Calculated properties

Calculations on a neutral Sb vacancy (site 1 of 3) in Ga2Al6As5Sb3 in Cm (48-atom cell, from the pure elements) with HSE06 (remark: doubtful: it includes the strain energy of another functional's geometry) yield a formation enthalpy of 3.5 eV.
Calculations on Au6In3Sb2 in P21/c with PBEsol yield a calculated band gap E_g of 0.0 eV.
Calculations on the (001) surface of Y2Te3 in Fddd (19.3 Å film) with HSE06 yield an electron affinity of 3.9 eV.
With r2SCAN+SOC, we obtain for a neutral Cu-on-Pt antisite (next to 2 Cu and 10 Pt) in Pt8Cu in I4/mmm (27-atom cell) a DOS within ~0.4 eV of E_F of 1.091 states/eV per atom.
Calculations on the (101) surface of La2Ca4As3O2 in I4/mmm, #139 (13.3 Å slab) with PBEsol yield a workfunction of 2.2 eV.
Calculations on P-site S (5-fold site) in ZnNi4Ca2P3 in C222, #21 (sublattice concentration 1/9) with PBEsol yield a substitution energy of 0.0 eV.
Calculations on a neutral Ni monovacancy (site 1 of 3) in Sn5InAu3Ni3 in P3m1, #156 (periodic cell with 36 atoms) with r2SCAN yield an average outward displacement of the defect's nearest neighbors of -0.027 angstrom and a largest atomic shift in the host crystal of 0.058 angstrom.
Calculations on Te-site Bi in TiHfSe3Te in P3m1, #156 (sublattice concentration 1/4) with PET-OMAD-S (machine-learned potential) (remark: doubtful: it includes the strain energy of another functional's geometry) yield a substitution energy of 1.2 eV.
With PBEsol, we obtain for a neutral O monovacancy in SnCu6O8 in Fm-3m, #225 (periodic cell with 30 atoms) a DOS within ~0.4 eV of E_F of 0.445 states/eV per atom.
Calculations on a neutral O monovacancy in MnScAsO in P4/nmm, #129 (32 atoms per supercell, pure elements as reference) with HSE06 (remark: doubtful: it includes the strain energy of another functional's geometry) yield a formation enthalpy of 5.1 eV.
Calculations on Si-site Na (site 2 of 2) in Pd2Si in P31m, #157 (sublattice concentration 1/9) with PBEsol yield a DOS within ~0.4 eV of E_F of 0.300 states/eV per atom.
Calculations on W-site Gd in wolframite WNiO4 (sublattice concentration 1/4) with TASK (remark: not the ground state; doubtful) yield a net spin magnetisation per cell of 12.09 μ_B.
With LDA, we obtain for Ni2PdPtSi2 in P4mm, #99 a DOS within ~0.4 eV of E_F of 0.206 states/eV per atom.
With r2SCAN+D3(BJ), we obtain for ZnRb2Ge in Cmcm, #63 a calculated maximum gap around the Fermi energy of 0.693 eV and a calculated energy gap between occupied and unoccupied states of 0.693 eV.
Calculations on the (100) surface of ScGeTe in P4/nmm (5.7 Å film) with r2SCAN+SOC (remark: doubtful: it includes the strain energy of another functional's geometry) yield a surface formation energy of 1.0 J m-2.
With WC, we obtain for WCo2Si2 in Fmmm, #69 a V/N of 12 Å^3/atom.